{"formula": "gas-phase dissociative ionization e⁻ + Ti(NEt2)4 → Ti(NEt2)3 + NEt2⁺ (rearranged) + 2 e⁻", "xc": "B2GP-PLYP-D3(BJ)//ωB97X-D3(BJ)", "remark": "not checked against measurements", "thermodynamic threshold energy at 0 K [eV]": 8.65}
{"formula": "gas-phase dissociative ionization e⁻ + Y(NH2)(NEtMe)2 → Y(NEtMe)2⁺ (rearranged) + NH2 + 2 e⁻", "xc": "r2SCAN-D4//ωB97X-D3(BJ)", "remark": "not checked against measurements", "thermodynamic threshold energy at 0 K [eV]": 8.79}
{"formula": "the gas-phase dissociative ionization e⁻ + BMe2Ph → BMe2 + Ph⁺ + 2 e⁻", "xc": "ωB97M-V//ωB97X-D3(BJ)", "remark": "not checked against measurements", "thermodynamic threshold energy at 0 K [eV]": 13.12}
{"formula": "gas-phase dissociative electron attachment e⁻ + Ti(MeCp)H3 → Ti(MeCp)H2⁻ + H", "xc": "PBE0-D3(BJ)//ωB97X-D3(BJ)", "remark": "not checked against measurements", "thermodynamic threshold energy at 0 K [eV]": 1.37}
{"formula": "Co(CO)2(NO)⁻ formation through loss of neutral PH3 in DEA to gaseous Co(CO)2(NO)(PH3)", "xc": "CCSD(T)//ωB97X-D3(BJ)", "remark": "not checked against measurements; some of this molecule's thresholds have a large triples correction", "thermodynamic threshold energy at 0 K [eV]": -0.29}
{"formula": "gas-phase ion-pair formation e⁻ + BPhCl2 → BPhCl⁺ + Cl⁻ + e⁻", "xc": "B2GP-PLYP-D3(BJ)//ωB97X-D3(BJ)", "remark": "not checked against measurements", "thermodynamic threshold energy at 0 K [eV]": 7.94}
{"formula": "the gas-phase dissociative electron attachment e⁻ + AsMe2(OSiMe3) → AsMe2 + OSiMe3⁻", "xc": "ωB97M-V//ωB97X-D3(BJ)", "remark": "not checked against measurements", "thermodynamic threshold energy at 0 K [eV]": 0.84}
{"formula": "gas-phase ion-pair formation e⁻ + P(OH)(OiPr)2 → P(OiPr)2⁺ + OH⁻ + e⁻", "xc": "PBE0-D3(BJ)//ωB97X-D3(BJ)", "remark": "not checked against measurements", "thermodynamic threshold energy at 0 K [eV]": 8.83}